cristobalite-type germanium(IV) oxide in P4_12_12, no. 92, neutral point defect Vac_Ge, 24-atom supercell; LDA; total magnetization of the cell: 4 μB; largest local magnetic moment (spin contribution): 0.818 μB
V5W4Ru, thin (101)-oriented layer, ≈9-Å-thick layer, film plane {510} in the underlying cubic frame, outermost V exchanged for Ta; HSE06; electronic density of states near the Fermi level (within about 0.2 eV): 0.536 states/eV per atom
InAl4PAs4(010) slab in Cm, no. 8, t_film = 4.0 Å; r²SCAN; VBM depth below vacuum: 5.9 eV
Zr2PtGe(010) slab in P2_1/m, no. 11, t_film = 5.9 Å; r2SCAN+SOC; electronic density of states near the Fermi level (within about 0.2 eV): 0.807 states/eV per atom
In4BiSb3O8 in R-3m, no. 166; SevenNet-0 (machine-learned potential); elastic tensor component C44: 12.62 GPa; ω_max(Γ) of the simulation cell: 526.4 cm-1; ν (Hill average): 0.382; polycrystalline longitudinal sound velocity: 4.415 km/s; polycrystalline shear wave velocity: 1.931 km/s; Θ_D (elastic): 253.5 K
Nb2Ru6B in Fm-3m, no. 225; optB86b-vdW; electronic density of states near the Fermi level (within about 0.4 eV): 0.734 states/eV per atom
Pt2CoPdNi12 in Fmm2, no. 42; GGA-PBEsol; ΔH_f: 0.0 eV/atom
BaFe2B2O7 in R32, no. 155, point defect N_O (2-fold site), substitution level 1/28; GGA-PBEsol (remark: not the ground state); substitution energy: 2.7 eV